{"formula": "monoclinic HfO2", "sg": "P21/c", "case": "interstitial W, charge +1, spin 1/2, about C1 symmetry, nucleus: W with 6 O at 2.09 to 2.21 Å and 4 Hf at 2.59 to 2.84 Å, part of the defect and with the most spin", "xc": "DD-PBE0 on HSE06 geometries", "remark": "transition-metal guests' couplings missed their lab check; the orbital term is left out, and may be large; the isotropic part lacks core polarization", "axial ¹⁸³W hyperfine coupling b (A∥ = a + 2b) [MHz]": 14.0}